Computed values

- Sn₄S₂OSe₃Te₂ [Pm], +1.6% isotropic strain within the (001) plane: rev-vdW-DF2 volume per atom 26 Å3/atom
- Ti4O5 [I4/m], -2% biaxial strain in the (001) plane: LDA (remark: doubtful) density of states N(E) averaged over approximately E_F ± 0.2 eV 0.383 states/eV per atom
- C3H5NSe2 [P-1]: r2SCAN+D4 (remark: doubtful: it includes the strain energy of another functional's geometry) formation energy 0.0 eV per atom
- Nb2PtCo3 [R-3m], +1% uniaxial strain along [1-100]: r²SCAN theoretical E_g 0.0 eV
- InS [Pnnm], +1.5% shear strain between [010] and [001]: BLYP direction-averaged hole mass m_h (harmonic mean) 0.566 m_e
- RhSn [Pnma], -2.4% biaxial strain in the (100) plane: r²SCAN distance from rhodium to the furthest atom in its first coordination sphere 3.035 Å, out-of-plane strain ε_⊥ for the (100) orientation 2.514 %
- Mg3Hg2Se2Te3 [Imm2]: GGA-PBEsol lowest ω_opt(Γ) (< 0 if imaginary) 19.90 cm^-1
- Ti₂SnZrS₈ [P3m1]: HLE16 (remark: doubtful) effective mass of electrons 1.46 m_e
- CsRbI2O6 [Pm]: DD-RSH-CAM theoretical E_g 5.9 eV
- MgCd₃Hf₄N₈ [C2], at the lattice parameters of MgZn₃Hf₄N₈: r²SCAN effective mass of electrons 0.48 m_e
- Pd₂PtFe₅ [Cmmm]: r²SCAN ρ_calc 10.60 g/cm3, ⟨d_NN⟩ 2.622 Å, cell length a 7.372 Å, b 7.610 Å, cell length c 3.837 Å, average distance from the Fe site to its 12 nearest neighbors 2.670 Å
- Fe₃Cu₄ [R3]: GGA-PBEsol formation energy 0.2 eV per atom
- Sr₂FeIr₄Ge₃ [P4̄m2], at the lattice parameters of Ca₂FeIr₄Ge₃: PBEsol+DMFT maximum PM-phase persistent d-shell moment 2.472 Bohr magnetons, maximum instantaneous local moment of a d shell 2.712 Bohr magnetons
- HfCu₆Sb [P4/mmm]: rSCAN density of states N(E) averaged over approximately E_F ± 0.2 eV 0.328 states/eV per atom
- AsOFCl₂ [P2₁/c]: PET-OMat-S+D3(BJ) (machine-learned potential) volume per atom 23 Å3/atom
- UPt4Ag [F-43m]: PET-OMat-S (machine-learned potential) polycrystalline longitudinal sound velocity 4.114 km/s, transverse wave speed c_T in a polycrystalline solid 2.242 km/s, Debye temperature Θ_D from the average sound velocity 284.4 K